DFT results

Within r2SCAN+rVV10, R3m InGaZnO4 (11-20) with a Cmcm TiSi2 (001) overlayer (remark: this method failed a lab check: work of separation) is found to have a work of separation of 1.60 J/m².
Within r2SCAN+rVV10, Fd-3m Ge (110) with a Pa-3 SrN2O6 (110) overlayer, coincidence cell 2 is found to have a work of separation of 0.561 J/m², a shortest distance across of 1.72 Å and an interface dipole of -0.251 eV.
Within r2SCAN+rVV10, P42/mnm TiO2 (100) with a Fm-3m KCl (100) overlayer is found to have a work of separation of 0.358 J/m², a shortest distance across of 2.61 Å and an interface dipole of -0.768 eV.
Within r2SCAN+rVV10, P4/nmm SnO (001) with a Cmcm Ta3N5 (110) overlayer is found to have a work of separation of 0.542 J/m², a shortest distance across of 2.95 Å and an interface dipole of 0.631 eV.
Within r2SCAN+rVV10, F-43m GaAs (111)A with an I4122 CdAs2 (100) overlayer, coincidence cell 2 is found to have a work of separation of 1.08 J/m², a shortest distance across of 2.46 Å and an interface dipole of -0.736 eV.
Within r2SCAN+rVV10, Pm-3m PrCd(100) on Fm-3m TiN(100) is found to have a work of separation of 1.64 J/m², a shortest distance across of 2.53 Å and a contact potential of 0.171 eV.
C2/m Ga2O3 (100) with a F-43m NbFeSb (100) overlayer was studied in r2SCAN+rVV10, where its work of separation equals 1.20 J/m², its shortest distance across equals 2.12 Å and its interface dipole equals -0.571 eV.
P63/mmc Zr (10-11) with a Fm-3m VN (100) overlayer, coincidence cell 2 was studied in r2SCAN+rVV10, where its work of separation equals 3.50 J/m², its shortest distance across equals 2.12 Å and its contact potential equals -0.159 eV.
R-3m NaInS2 (10-14) with a Pnma LaGaO3 (100) overlayer was studied in r2SCAN+rVV10, where its work of separation equals 0.886 J/m², its shortest distance across equals 2.14 Å and its interface dipole equals -0.556 eV.
Pm-3m TaIr3(110) on P4/mcc TaTe4(110) was studied in r2SCAN+rVV10, where its work of separation equals 2.11 J/m², its shortest distance across equals 2.54 Å and its contact potential equals 0.686 eV.
Fm-3m BaF2 (111) with a R-3m RbNdS2 (0001) overlayer was studied in r2SCAN+rVV10, where its work of separation equals 0.265 J/m², its shortest distance across equals 2.93 Å and its interface dipole equals -0.699 eV.
Within r2SCAN+rVV10, F-43m AlSb (100) with an Imma SiB3 (100) overlayer, coincidence cell 2 is found to have a work of separation of 2.21 J/m², a shortest distance across of 2.08 Å and an interface dipole of 0.841 eV.
Fm-3m ZrO2 (110) with a P63/mmc CuAlO2 (11-20) overlayer was studied in r2SCAN+rVV10, where its work of separation equals 1.87 J/m², its shortest distance across equals 1.80 Å and its interface dipole equals 0.891 eV.
Cmcm Ta3N5 (001) with a R-3m RbLuO2 (10-14) overlayer was studied in r2SCAN+rVV10, where its work of separation equals 1.57 J/m², its shortest distance across equals 1.95 Å and its interface dipole equals -2.53 eV.
P63/mmc MoS2 (0001) with a Cmcm TiSi2 (001) overlayer was studied in r2SCAN+rVV10 (remark: this method failed a lab check: work of separation), where its work of separation equals 0.577 J/m².
F-43m ZnTe (110) with a Cmcm SnSe (010) overlayer, coincidence cell 2 was studied in r2SCAN+rVV10, where its work of separation equals 0.297 J/m², its shortest distance across equals 3.27 Å and its interface dipole equals -0.257 eV.